{"compound": "Ti3Pt4", "space_group": "I4/mmm", "method": "GAM", "N(E) within ~0.2 eV of EF [states/eV per atom]": 1.056}
{"compound": "tetragonal MnFe4Al3 intermetallic", "space_group": "P4/mmm", "system": "+1% uniaxial deformation along [001]", "method": "PET-OMat-S (machine-learned potential)", "strain-induced change in total energy [meV atom⁻¹]": 0.495, "uniaxial stress (tension positive) [GPa]": 1.409}
{"compound": "tetragonal WCr2PtC (tungsten chromium platinum carbide)", "space_group": "P4/mmm", "system": "at the lattice parameters of WCr2PtN", "method": "r2SCAN", "theoretical band-gap energy [eV]": 0.00}
{"compound": "Ti2Br5I", "space_group": "Amm2", "method": "LDA", "N(E) within ~0.2 eV of EF [states/eV per atom]": 0.764}
{"compound": "beta-MoNi4", "method": "HSE06", "E_form [eV atom⁻¹]": 0.10}
{"compound": "Sc3In2Al2N7", "space_group": "R3m", "method": "r2SCAN+D3(BJ)-ATM", "E_form [eV atom⁻¹]": -1.29}
{"compound": "AlBPSb", "space_group": "Pm", "system": "-2% biaxial strain in the (001) plane", "method": "PBEsol", "strain-induced change in total energy [meV atom⁻¹]": 4.989, "average in-plane stress (σxx + σyy)/2 (tensile > 0) [GPa]": -2.098}
{"compound": "monoclinic ordered RbNaAgSb0.5P0.5", "space_group": "Pm", "method": "PET-MAD-S 1.6+D3(BJ) (machine-learned potential)", "atomic volume [Å³/atom]": 28.0}
{"compound": "tetragonal In2S2Se", "space_group": "I4_1md", "method": "HSE06", "remark": "doubtful: it includes the strain energy of another functional's geometry", "E_form [eV atom⁻¹]": -0.64}
{"compound": "cubic RuCuP (ruthenium copper phosphide)", "space_group": "F-43m", "method": "MS1", "N(E) within ~0.2 eV of EF [states/eV per atom]": 0.475, "avg. Fermi velocity vF [10⁵ m/s]": 6.304}
{"compound": "BaZnBiSb", "space_group": "I4/mmm", "method": "r2SCAN", "E_form [eV atom⁻¹]": -0.71}
{"compound": "tetragonal lithium gallium telluride", "space_group": "I4/mcm", "method": "r2SCAN", "E_form [eV atom⁻¹]": -0.62}
{"compound": "rhombohedral Ti3TaC2N2", "space_group": "R-3m", "system": "biaxially strained by +2.25% in the (10-10) plane", "method": "LDA", "N(E) within ~0.2 eV of EF [states/eV per atom]": 0.360}
{"compound": "dimorphite (tetraarsenic trisulfide)", "system": "under 0.5 GPa", "method": "HSE06+D3", "theoretical Eg (direct) [eV]": 2.774}
{"compound": "GaAlBi2", "space_group": "Fdd2", "method": "PBEsol", "lattice constant a [Å]": 8.973, "b [Å]": 9.005, "lattice parameter c [Å]": 12.63, "density [g/cm³]": 6.699, "average nearest-neighbor distance ⟨dNN⟩ [Å]": 2.742}
{"compound": "Te2Se", "space_group": "P63mc", "system": "+1.5% uniaxial strain along [0001]", "method": "revM11", "theoretical Eg (direct) [eV]": 4.474}